DFT-r2SCAN gives Cu7Sn in Fm-3m a V/N of 12.8 Å³/atom. DFT-r2SCAN gives ScTcB2 in Pnma a K0 of 216 GPa, a modulus of rigidity of 139 GPa and a tensile modulus of 343 GPa. DFT-r2SCAN predicts that Ba3TiNb2O10 in Cmcm has a highest zone-centre vibrational wavenumber excluding the longitudinal-optical (LO) shift of 825 cm⁻¹. r2SCAN, for the best-conducting or the mean polarisation predicts that HfRh3 in Pm-3m (remark: above a zero of ε1 at 0.79 eV that is too damped to count) has an energy of the first plasmon for the polarisation of highest conductivity or averaged over polarisations of 10.38 eV. DFT-r2SCAN predicts that SrPb2N2 in P-3m1 has a net magnetization of 0.00 μB/atom. vdW-DF3-opt2 gives LiBrO3·H2O in P1 a V/N of 11.5 Å³/atom. a calculation of effective masses (r2SCAN on HSE06+D3's structure, without spin-orbit coupling) gives rock-salt CdS in Fm-3m a minimum eigenvalue of the hole effective-mass tensor of 0.49 m0, a mh* along the heaviest direction of 0.49 m0, a splitting between the top two valence bands at the VBM of 0.00 eV, a minimum energy separation to the next conduction band for states near the CBM of 5.00 eV and a minimum energy spacing between the highest and second-highest valence bands near the band edge of 0.00 eV. As measured, CdS (P63mc) has a hole mass of 0.8 m_e (density-of-states). DFT-HSE06 gives CaPbTi2O6 in Pmm2 a calculated smallest direct gap of 4.19 eV.